First-principles data

Formula, Symmetry, System, Method, Remark, Result, measured
half-Heusler TaFeSb, "F4̄3m, No. 216", "(110) facet, 10.5 Å slab", GGA-PBEsol, doubtful, work function 4.26 eV, -
hafnium indium carbide MAX phase, -, "(101̄0) facet, 5.8 Å slab", GGA-PBE, -, density of states within about 0.2 eV of the Fermi level 0.824 states/eV per atom, -
ReSTe, F-43m, "(001) surface, 15.3 Å film", LDA, doubtful: it includes the strain energy of another functional's geometry, surface energy 0.76 J/m², -
Ga4Se3S, P3m1, "Si substituting for Ga (site 1 of 4), 1 in 16", SevenNet-l3i5+D3(BJ) (machine-learned potential), -, substitution energy 0.48 eV, -
CoPd, P-6m2, "(11-20) surface, 9.3 Å film", GGA-PBE, -, net moment 1.12 μB per atom, -
Sc2In2AlN5, Imm2, "neutral Sc-on-In antisite (site 2 of 2), 30-atom cell, from the pure elements", PET-OMat-S (machine-learned potential), -, defect formation energy -4.70 eV, -
BaPbRuSnO6, I-4, -, MACE-MPA-0 (machine-learned potential), -, volume 13.8 Å³ per atom, -
In₂PSb, "R3m, No. 160", -, PBE+D3(BJ), -, computed band gap 0.00 eV, -
HgS, P3221, "Bi substituting for S, 1 in 12", GGA-PBE, -, substitution energy 1.26 eV, -
InSbSe₃, "R3m, No. 160", "2D sheet, N = 2 layers", MS2, doubtful, electron affinity 4.42 eV, -
TaNbC2, P-6m2, "(11-20) surface, 3.7 Å film", PET-OMat-S (machine-learned potential), -, surface energy 1.89 J/m², -
Ta2NbWAl12, Pmmm, "Ge substituting for Al (site 1 of 6), 1 in 24", r2SCAN+SOC, doubtful: it includes the strain energy of another functional's geometry, substitution energy 0.95 eV, -
InAl4P3As2, Cm, "(010) surface, 8.0 Å film", HSE, -, computed smallest direct gap 2.226 eV, -
WZ indium phosphide, -, "(101̄0) facet, 7.2 Å slab", r²SCAN, -, electron affinity 3.83 eV, "InP (cubic, F-43m): electron affinity 4.4 eV"
rutile tungsten dioxide, -, "(001) facet, 5.3 Å slab", GGA-PBEsol, -, computed band gap 0.00 eV, -
wurtzite InAs, P63mc, "(10-10) surface, 3.7 Å film", PET-OMAD-S+D3(BJ) (machine-learned potential), -, surface energy 0.64 J/m², "InAs (F-43m): surface energy 0.43 J/m² (single crystal, (110) face, indentation)"